Compound, System, Functional, Remark, Result
surface-hydroxylated (-111)-oriented monoclinic HfO2 carrying 2.3 terminally bound and 2.3 bridged OH per nm², "reaction Ru(tmm)(CO)3 → RuC7H6O3* (in which the surface's O-H bond parts; Ru(tmm)(CO)3 = tricarbonyl(trimethylenemethane)ruthenium) at a full inhibitor layer of (dimethylamino)trimethylsilane (bound by SiMe3(NMe2) + H* → SiC3H9* + C2H7N; 3.1 per nm²), less one molecule per cell,, A = 1.31 nm², P = 10 Pa", transition-state theory on rev-vdW-DF2//r²SCAN+rVV10, not checked against measurements; the reference layer relaxed to a lower form; with estimated vibrations, "Arrhenius Ea of the reaction from the adsorbed state at 250 °C 0.96 eV; log10[k(250 °C)/s⁻¹] for the adsorbed precursor state reacting 3.9; log10(k_−1/s⁻¹) for the reverse step at 250 °C 6.3; log10 of the forward turnover frequency in s⁻¹ at 250 °C, neglecting the reverse reaction -8.7"
α-cristobalite SiO2(101) surface with 4.9 OCH3 groups per nm², "RuO4 adsorbed, lateral cell area: 1.63 nm²", HSE06-D3(BJ)//r²SCAN+rVV10, not checked against measurements, non-dissociative adsorption energy (negative if bound) -0.49 eV
bare TiN(100) surface, "reaction C2H5S* → C2H4 + S* + H* at a full inhibitor layer of ethanethiol (bound by EtSH → C2H5S* + ½ H2; 5.0 per nm²), lateral cell area: 1.78 nm²", RPBE//r²SCAN+rVV10, r2SCAN+rVV10 missed its lab check on layers' densities and losses, "energy barrier 2.77 eV; reaction energy before product desorption 2.44 eV; overall reaction energy to the desorbed, non-interacting products 1.32 eV; energy of desorption of the volatile product -1.12 eV"
bare Cu(111), "tris(tert-butoxy)(hydroxy)silane adsorbed on a full inhibitor layer of butanethiol (bound by BuSH → C4H9S* + ½ H2; 6.1 per nm²), 1.48 nm² cell", rev-vdW-DF2//r²SCAN+rVV10, not checked against measurements, non-dissociative adsorption energy (negative if bound) -0.52 eV
clean ruthenium (10-10) surface, "reaction Hf(NMe2)4 → Hf(NMe2)3* + NMe2* (Hf(NMe2)4 = tetrakis(dimethylamido)hafnium) at a full inhibitor layer of (dimethylamino)trimethylsilane (bound by SiMe3(NMe2) → SiC5H14N* + ½ H2; 2.2 per nm²), lateral cell area: 0.92 nm²", r²SCAN+rVV10, "an unconfirmed saddle; r2SCAN+rVV10's magnetism here may be an artefact; the inhibitors move aside, over an unknown barrier", atoms-in-molecules (AIM) charge of the reacting Ru atom at the transition state 0.09 e; atoms-in-molecules (AIM) charge of the reacting Hf atom at the transition state 2.32 e; atoms-in-molecules (AIM) charge of the reacting N atom at the transition state -1.10 e
bare W(110), "reaction [C6H5FN]* + MoCl5 → Cl* + [C6H5FN]MoCl4* at a full inhibitor layer of FC6H4NH2 (bound by FC6H4NH2 → C6H5NF* + ½ H2; 2.7 per nm²), 1.48 nm² cell", r²SCAN+rVV10, "not checked against measurements; from a constrained structure, not a true saddle; the adsorbed precursor is ionized, so this holds only at about one per cell", "ETS − EIS, with the adsorbed state as initial state (IS) 0.81 eV"
clean molybdenum (110) surface, "reaction Mo(CO)6 → Mo(CO)5* + CO* at a full inhibitor layer of hexafluoroacetylacetone (enol) (bound by Hhfac → C5HO2F6* + ½ H2; 2.6 per nm²), less one molecule per cell,, A = 1.54 nm², P = 10 Pa", transition-state theory on r²SCAN+rVV10, "not checked against measurements; from a constrained structure, not a true saddle; the top may be a constrained point on the way into the layer; with estimated vibrations", "lg(r_net / s⁻¹) per site, competing pathways excluded, T = 350 °C 3.1"
"clean NiSi(010) facet (space group No. 62 in the Pnma setting, shortest lattice vector b)", "MoF6 adsorbed, lateral cell area: 1.13 nm²", optB88-vdW//r²SCAN+rVV10, "not checked against measurements; a lower, reacted state exists; the adsorbed molecule has a nearly broken bond; the slab has a lower form", non-dissociative adsorption energy (negative if bound) -2.77 eV
wurtzite CoO(0001) with 5.7 bridging OH per nm² (a model of cobalt's native oxide), "reaction [C4H9O3P]H* + MoO2Cl2 → [C4H9O3P]MoOCl2(OH)* at a full inhibitor layer of butylphosphonic acid (bound by BuPO3H2 → PC4H10O3* + H*; 2.8 per nm²), 1.40 nm² cell, gas at 10 Pa", transition-state theory on rev-vdW-DF2//r²SCAN+rVV10, not checked against measurements; this method nearly closes the oxide's gap; with estimated vibrations, log10[k(400 °C)/s⁻¹] for the adsorbed precursor state reacting 12.4
"amorphous MoO3, OH coverage 4.1 nm⁻² (native MoOx model)", "reaction O-H* + Ru(tmm)(CO)3 → O-Ru(CO)3(tmm·H)* (Ru(tmm)(CO)3 = tricarbonyl(trimethylenemethane)ruthenium) at a full inhibitor layer of butylphosphonic acid (bound by BuPO3H2 + OH* → PC4H10O3* + H2O; 3.4 per nm²), less one molecule per cell,, lateral cell area: 1.46 nm²", r²SCAN+rVV10, "not checked against measurements; a structure isn't fully relaxed; from a constrained structure, not a true saddle; one patch of a glass that a learned potential made; the reference layer relaxed to a lower form", "ETS − EIS, with the adsorbed state as initial state (IS) 1.47 eV"
product state of O-H* + Mo(PhEt)2 → O-Mo(PhEt)(PhEt·H)* on a-Ta2O5 at 4.7 OH nm⁻², "reaction Mo(PhEt)(PhEt·H)* + H2 → MoH(PhEt)(PhEt·H)* + H* (with that H on an atom that held the fragment), lateral cell area: 1.27 nm²", r²SCAN+rVV10, not checked against measurements; a higher saddle may lie on the way; a lower path may exist; one patch of a glass that a learned potential made; the precursor's own reaction is doubtful; the reference surface isn't in its lowest form; the slab has a lower form; the surface rearranged as it relaxed, ΔETS (vs. separated reactants) 1.17 eV
amorphous Al2O3 film surface with an areal OH density of 7.2/nm², "reaction [C2H3O2]* + MoO2(acac)2 → acac* + [C2H3O2]MoO2(acac)* (MoO2(acac)2 = bis(acetylacetonato)dioxomolybdenum) at a full inhibitor layer of acetic acid (bound by AcOH + OH* → C2H3O2* + H2O; 5.4 per nm²), less one molecule per cell,, lateral cell area: 1.11 nm²", ωB97M-V//r²SCAN+rVV10, "not checked against measurements; from a constrained structure, not a true saddle; one patch of a glass that a learned potential made; the reference layer relaxed to a lower form; the slab has a lower form", "ΔETS (vs. separated reactants) 1.09 eV; ETS − EIS, with the adsorbed state as initial state (IS) 2.45 eV"
bare Pt(111), "reaction [C4H9O3P]H* + MoO2Cl2 → [C4H9O3P]MoO2Cl* + HCl at a full inhibitor layer of butylphosphonic acid (bound by BuPO3H2 → PC4H10O3* + ½ H2; 4.8 per nm²), 1.67 nm² cell, gas at 10 Pa", transition-state theory on rev-vdW-DF2//r²SCAN+rVV10, not checked against measurements; a chelated product may be lower; with estimated vibrations, "lg(r_net / s⁻¹) per site, competing pathways excluded, T = 250 °C -4.0; lg(r_net / s⁻¹) per site, competing pathways excluded, T = 400 °C -3.2; lg(r_net / s⁻¹) per site, competing pathways excluded, T = 550 °C -2.6"
amorphous Si3N4 with 4.3 NH2 and 4.3 NH per 100 Å² of surface, "reaction [C8H17O3P]H* + Ru(EtCp)2 → [C8H17O3P]Ru(EtCp)* + EtCpH (Ru(EtCp)2 = bis(ethylcyclopentadienyl)ruthenium) at a full inhibitor layer of octylphosphonic acid (bound by OctPO3H2 + NH2* → PC8H18O3* + NH3; 4.3 per nm²), less one molecule per cell,, lateral cell area: 1.16 nm²", ωB97M-V//r²SCAN+rVV10, not checked against measurements; its edge-sharing tetrahedra may be unusually reactive; one patch of a glass that a learned potential made; the reference layer relaxed to a lower form; the slab has a lower form, energy of the adsorbed products relative to the separated reactants 0.91 eV
"amorphous WO3 (OH coverage 4.1 nm⁻²) as native tungsten oxide, functionalized via O-H* + MoCl5 → O-MoCl4* + HCl", "reaction MoCl4* + H2 → MoHCl3* + HCl, lateral cell area: 1.46 nm²", optB88-vdW//r²SCAN+rVV10, not checked against measurements; one patch of a glass that a learned potential made; the precursor's own reaction is doubtful, "ETS − EIS, with the adsorbed state as initial state (IS) 1.05 eV; ΔETS (vs. separated reactants) 1.02 eV; energy of the adsorbed products relative to the separated reactants 0.85 eV; ΔE, separated reactants → separated products 0.99 eV; energy of desorption of the volatile product 0.14 eV"